According to PBE, the (010) surface of ZnTiMoO6 (space group Cm) (5.5 Å film) has an electron affinity of 5.09 eV. According to PBE, a sheet of GeTe has an electron affinity of 3.39 eV. According to HSE06@PBE, a free-standing 2D crystal of In6TeSe3S2 (remark: doubtful) has an electron affinity of 4.15 eV. At the PBE+D3 level, a free-standing 2D crystal of BiSbI6 (space group R3, #146) (2L) shows an electron affinity of 3.92 eV. At the HSE06@PBE level, a (110) film of InAs (about 9 Å thick, with P for the outermost As) shows an electron affinity of 4.04 eV. At the LDA level, a (0001)-oriented film of lutetium(III) oxide (Lu2O3) (~12 Å thick, outermost O replaced by Se) shows an electron affinity of 5.12 eV. At the r²SCAN level, AgO4I (110) (space group I-42m, #121) (film 14.7 angstroms in thickness) shows an electron affinity of 6.43 eV. At the PBE level, GeSi3C (010) (space group Cm, #8) (film 7.1 angstroms in thickness) shows an electron affinity of 4.68 eV.